Calculated properties

CaC₂O₄ (space group Pmna) by r2SCAN meta-GGA -> mean Ca on-site force constant 145 N/m, mean C on-site force constant 879 N/m, mean O on-site force constant 428 N/m
EuHfS3 (space group Pnma), at 600 K by r2SCAN meta-GGA -> upper cut-off frequency enclosing 50% of the integrated spectral thermal conductivity κ(ω) 45 1/cm, upper cut-off frequency enclosing 90% of the integrated spectral thermal conductivity κ(ω) 127 1/cm
LiY(BH4)4 (space group P-42m) by r²SCAN and r²SCAN+rVV10 (remark: signs depend on the cell's orientation) -> lattice contribution to the linear electro-optic coefficient r41 -1.10 pm/V, lattice contribution to the linear electro-optic coefficient r63 -0.34 pm/V
SrZn(SO₄)₂ (space group R3̄), at 300 K by r2SCAN meta-GGA -> cubic anharmonicity of the forces at classical thermal amplitudes as a percentage of the harmonic term 12, 4ph percentage of the scattering rate of heat-carrying modes 15, percentage of κ_lat carried by phonon coherences 19
Ag₂HgSI₂ (space group Cmc2₁), electron carriers by HSE06 + SOC -> Seebeck coefficient (1e+18 cm⁻³ doping, 900 K) -470 μV K⁻¹, Seebeck coefficient (1e+19 cm⁻³ doping, 900 K) -276 μV K⁻¹, Seebeck coefficient (1e+20 cm⁻³ doping, 900 K) -110 μV K⁻¹
Cs₂Li₃GaO₄ (space group Ibam) by r2SCAN meta-GGA -> first moment of the normalized cesium partial phonon density of states 74 1/cm, first moment of the normalized lithium partial phonon density of states 425 1/cm, first moment of the normalized gallium partial phonon density of states 244 1/cm, first moment of the normalized oxygen partial phonon density of states 365 1/cm
SrRu₂O₆ (space group P6₃/mcm), at 300 K by r2SCAN meta-GGA -> cubic anharmonicity of the forces at classical thermal amplitudes as a percentage of the harmonic term 16, 4ph percentage of the scattering rate of heat-carrying modes 5, percentage of κ_lat carried by phonon coherences 4
Ag2BeSiSe4 (space group I-4) by r2SCAN meta-GGA -> C16 0.1 GPa
Rb₂U₂O₇ (space group P2₁/c) by r2SCAN meta-GGA (remark: without LO-TO splitting) -> top zone-centre optical mode 775 1/cm
SrSc₂O₄ (space group Pnma), at 600 K by r2SCAN meta-GGA -> median group velocity of heat-carrying phonons along the direction of lowest thermal conductivity 3.3 km/s, median lifetime of heat-carrying phonons along the direction of lowest thermal conductivity 6.3 ps
CuCd₂GaS₄ (space group Cm) by r²SCAN + SOC (remark: The undoped crystal's own electrons and holes change the coefficient by 10 μV/K or more up to 10¹⁸ per cm³ at 300 K, up to 10¹⁹ at 600 K and up to 10²⁰ at 900 K, and the second set's often at heavier doping and lower temperature too. Those values, of which some even have their sign reversed, hang on the gap, and on giving electrons and holes the same relaxation time. r2SCAN usually makes a gap too narrow. HSE06 gives these bands a gap of 1.13 eV) -> σ/τ in the direction of maximum conductivity at zero doping and T = 300 K 0.017 ×10¹⁸ per Ω m s, σ/τ in the direction of maximum conductivity at zero doping and T = 600 K 0.57 ×10¹⁸ per Ω m s, σ/τ in the direction of maximum conductivity at zero doping and T = 900 K 2.2 ×10¹⁸ per Ω m s, second-highest principal conductivity over scattering time at 300 K without doping 0.010 ×10¹⁸ per Ω m s, second-highest principal conductivity over scattering time at 600 K without doping 0.36 ×10¹⁸ per Ω m s, second-highest principal conductivity over scattering time at 900 K without doping 1.4 ×10¹⁸ per Ω m s
scheelite-type ZrGeO₄ by r2SCAN meta-GGA -> coefficient of thermal expansion (CTE) in the a direction at 300 K 3.5 ppm/K, thermal expansion coefficient along the b axis at 300 K 3.5 ppm/K, αc(300 K) 7.6 ppm/K